formula  case  method  remark  result
oxygen vacancy with incorporated nitrogen near the interface between amorphous Al₂O₃ and the amorphous InGa₃Zn₂O₈ beneath it  1.2 Å into the amorphous Al2O3 from interface 1  DFT-HSE06  one site in one model; a nearby site is lower; a lower state of another sort isn't counted; includes a wider rearrangement of the stack; a lower structure may be missing; not checked against measurements  passivation energy with respect to molecular N₂ for EF at midgap of amorphous InGa₃Zn₂O₈ (exothermic < 0) 2.62 eV; passivation reaction energy with NH₃ as source and 3/2 H₂ as by-product, EF at mid-gap of amorphous InGa₃Zn₂O₈ (negative if exothermic) 3.74 eV
oxygen vacancy with incorporated nitrogen near the interface between amorphous Al₂O₃ and the amorphous In₃GaZn₂O₈ beneath it  5.2 Å into the amorphous Al2O3 from interface 1  DFT-r2SCAN  one site in one model; a nearby site is lower; a lower state of another sort isn't counted; a lower structure may be missing; not checked against measurements  passivation energy with respect to molecular N₂ for EF at midgap of amorphous In₃GaZn₂O₈ (exothermic < 0) 2.32 eV; passivation reaction energy with NH₃ as source and 3/2 H₂ as by-product, EF at mid-gap of amorphous In₃GaZn₂O₈ (negative if exothermic) 3.31 eV
oxygen vacancy with incorporated nitrogen near the interface between amorphous Al₂O₃ and the amorphous InGaZn₄O₇ beneath it  0.4 Å into the amorphous Al2O3 from interface 2  DFT-HSE06  one site in one model; a nearby site is lower; a lower state of another sort isn't counted; includes a wider rearrangement of the stack; an unsure charge correction; a lower structure may be missing; not checked against measurements  passivation energy with respect to molecular N₂ for EF at midgap of amorphous InGaZn₄O₇ (exothermic < 0) 3.11 eV; passivation reaction energy with NH₃ as source and 3/2 H₂ as by-product, EF at mid-gap of amorphous InGaZn₄O₇ (negative if exothermic) 4.22 eV
oxygen vacancy with incorporated nitrogen near the interface between amorphous Al₂O₃ and the amorphous InGaZnO₄ beneath it  5.1 Å into the amorphous Al2O3 from interface 1  DFT-r2SCAN  one site in one model; a nearby site is lower; a lower state of another sort isn't counted; a lower structure may be missing; not checked against measurements  passivation energy with respect to molecular N₂ for EF at midgap of amorphous InGaZnO₄ (exothermic < 0) 2.14 eV; passivation reaction energy with NH₃ as source and 3/2 H₂ as by-product, EF at mid-gap of amorphous InGaZnO₄ (negative if exothermic) 3.13 eV
oxygen vacancy with incorporated nitrogen near the interface between amorphous HfO₂ and the amorphous InGaZn₄O₇ beneath it  1.8 Å into the amorphous InGaZn4O7 from interface 1  HISS  one site in one model; a lower structure may be missing; includes a wider rearrangement of the stack; not checked against measurements  passivation energy with respect to molecular N₂ for EF at midgap of amorphous InGaZn₄O₇ (exothermic < 0) 1.31 eV; passivation reaction energy with NH₃ as source and 3/2 H₂ as by-product, EF at mid-gap of amorphous InGaZn₄O₇ (negative if exothermic) 2.54 eV
an O vacancy with added N near the interface of amorphous HfO2 on amorphous InGa3Zn2O8  1.0 Å into the amorphous HfO2 from interface 1  DFT-HSE06  one site in one model; includes a wider rearrangement of the stack; a lower structure may be missing; not checked against measurements  passivation energy with respect to molecular N₂ for EF at midgap of amorphous InGa₃Zn₂O₈ (exothermic < 0) 1.13 eV; passivation reaction energy with NH₃ as source and 3/2 H₂ as by-product, EF at mid-gap of amorphous InGa₃Zn₂O₈ (negative if exothermic) 2.24 eV
oxygen vacancy with incorporated nitrogen near the interface between amorphous SiO₂ and the amorphous InGaZnO₄ beneath it  1.3 Å into the amorphous InGaZnO4 from interface 1  HISS  one site in one model; a lower structure may be missing; the passivant doesn't stay bonded at the defect; includes a wider rearrangement of the stack; an unsure charge correction; not checked against measurements  passivation energy with respect to molecular N₂ for EF at midgap of amorphous InGaZnO₄ (exothermic < 0) 2.62 eV; passivation reaction energy with NH₃ as source and 3/2 H₂ as by-product, EF at mid-gap of amorphous InGaZnO₄ (negative if exothermic) 3.85 eV
nitrogen-decorated oxygen vacancy close to the a-Al₂O₃/bixbyite-In₂O₃(001) interface  4.7 Å into the bixbyite In2O3 from interface 1  HISS  one site in one model; not checked against measurements  energy change on passivation, with atoms drawn from or returned to molecular N₂ and the Fermi energy at the bandgap center of bixbyite-phase In₂O₃ (negative if energy is released) 3.05 eV; passivation reaction energy (negative if exothermic) from NH3, releasing 3/2 H2 (Fermi level at mid-gap of bixbyite In2O3) 4.28 eV